At the r2SCAN+rVV10 shifted to the HSE06 gap level, C14H17FN2O2S (space group P21) shows a refractive index at 589 nm (along b) of 1.69, a refractive index at 589 nm (at 3° from a) of 1.73 and a refractive index at 589 nm (nearly perpendicular to the ab plane) of 1.86.
At the r²SCAN level, RhPtP (space group Pcca, #54) shows a states at Fermi level with spin-orbit coupling of 0.41 per eV per atom and a cohesive energy with spin-orbit coupling of 5.17 eV/atom.
According to r2SCAN+rVV10 shifted to the HSE06 gap, Sc2I2Br (space group C2/m, #12) has a refractive index at 589 nm (at 34° from a) of 1.79, a refractive index at 589 nm (at 53° from c) of 2.00 and a refractive index at 589 nm (along b) of 2.33.
According to r²SCAN, Ag3(SeO4)F (space group P-43m, #215) has a gap slope with pressure of -26.8 meV/GPa, a computed gap slope with log volume of 1.92 eV, a computed least direct gap slope with log volume of 1.22 eV and a hydrostatic bulk modulus of 71.5 GPa.
According to r²SCAN, ScCo4P2 (space group P42/mnm, #136) has a bulk modulus of 190 GPa.
At the r²SCAN level, the 119Sn Mössbauer spectrum of Ta2Ru3Sn2 (space group R3m) shows a mean isomer shift against CaSnO3 or SnO2 of 1.30 mm/s.
At the r²SCAN level, Sc3Ag4Ge2 (space group P-62m, #189) shows a resistivity times mean free path along worst axis of 26.6 ×10⁻¹⁶ Ω m².
According to r²SCAN, SrEuTl2 (space group P4/mmm, #123) has a states at Fermi level with spin-orbit coupling of 0.65 per eV per atom.
According to r2SCAN+U, Ag3NpF8 (space group I4/mmm, #139) has a mean Bader basin volume (Ag) of 17.4 Å³, a mean Bader basin volume (Np) of 15.3 Å³ and a mean Bader basin volume (F) of 13.1 Å³.
According to r2SCAN+U, Sr3NiInO6 (space group C2/c, #15) has a shear modulus of 62.9 GPa, a Young's modulus of 160 GPa, a Poisson ratio of 0.28, a density of 5.93 g/cm³, a hydrostatic bulk modulus of 118 GPa and a universal anisotropy index of 0.42.
At the r²SCAN level, NbVAl2 (space group P4/mmm) shows a states at the Fermi level of 0.35 per eV per atom.
At the r2SCAN+rVV10 level, C7H8BrCuNO (space group P-1, #2) shows an elastic constant (C44) of 8.8 GPa, an elastic constant (C55) of 4.5 GPa, an elastic constant (C66) of 3.7 GPa, an elastic constant (C14) of 0.9 GPa, an elastic constant (C15) of -0.6 GPa and an elastic constant (C16) of 0.6 GPa.
At the r²SCAN level, LaCuO3 (space group P4/mbm, #127) shows a largest spin moment within a sphere of 0.69 μB and a best other order less best altermagnet of -60 meV per magnetic atom.
At the r²SCAN level, CaCu2F6 (space group I4/mmm, #139) shows a computed band gap of 1.01 eV.
According to r²SCAN, Sc5Pd2Al4 (space group Pbam) has a resistivity times mean free path along worst axis of 42.0 ×10⁻¹⁶ Ω m².
According to r²SCAN, La2Cu3Al5 (space group Ibam, #72) (remark: metallic, and in good metals electrons carry most of the heat) has a bulk over shear modulus of 1.72, a longitudinal sound speed of 5.43 km/s, a transverse sound speed of 3.11 km/s, a mean sound speed of 3.45 km/s, a Debye temperature of 384 K and a minimum lattice thermal conductivity of 0.90 W/(m K).